Computed values

r²SCAN run on AsO3Sc (Pnma, #62) finished: volume = 12 Å³ per atom
r²SCAN run on Co3FeTi2 (R-3m, #166) finished: density = 7.15 g/cm³, energy above competing phases = 109 meV/atom, cohesive energy = 4.94 eV/atom, states at Fermi level = 0.94 per eV per atom
r2SCAN+rVV10 run on CdS2 (P21/c) finished: shear modulus = 25 GPa, Young's modulus = 68 GPa
r²SCAN run on LaSbI6 (P1) finished: magnetic moment = 0.0 μB per atom
r²SCAN run on BaC6O6Ta3Ti6 (C2/m, #12) finished: calculated band gap = 0.0 eV
r²SCAN run on FePRe (Pnma, #62) finished: volume = 12 Å³ per atom
optB86b-vdW run on Cl2F4GeSn (Cm, #8) finished: volume = 18 Å³ per atom
DD-r2SCANH with spin-orbit coupling run on LuNaP2S6 (C2, #5) finished: calculated band gap = 4.3 eV
r²SCAN run on Hf3Nb2Sb3 (C2/m, #12) finished: volume = 20 Å³ per atom
r²SCAN run on MoOsC (Pnnm) finished: density = 14.18 g/cm³, energy above competing phases = 117 meV/atom, cohesive energy = 7.11 eV/atom, states at Fermi level = 0.30 per eV per atom
r²SCAN run on CeN2Pm (R-3m, #166) finished: density = 7.92 g/cm³, energy above competing phases = -4 meV/atom, states at Fermi level = 0.52 per eV per atom
r²SCAN run on AgCNaO3 (Ibca, #73) finished: density = 4.22 g/cm³, cohesive energy = 4.71 eV/atom
r²SCAN run on Sc2CuIn (Fm-3m) finished: magnetic moment = 0.0 μB per atom
r²SCAN run on AsBe3LiTe3Zn (P3m1, #156), (0001) facet (remark: may be polar) finished: surface energy = 0.7 J/m²
the study of adsorption in BEEF-vdW (on RPBE's structures) run on AuIr3Sn4 (P2_1/c, #14), (100) facet, slab: large finished: spread of the adsorption energy of H over BEEF-vdW's ensemble = 0.09 eV, spread of the adsorption energy of S over BEEF-vdW's ensemble = 0.11 eV, spread of the adsorption energy of H less that of S over BEEF-vdW's ensemble = 0.12 eV
derived from a search for surface states (r2SCAN) run on ordered MgTe0.5S0.5 (P-4m2, #115) (remark: may differ on a face or cut of like energy) finished: share of the crystal's semilocal gap that the face keeps = 100 %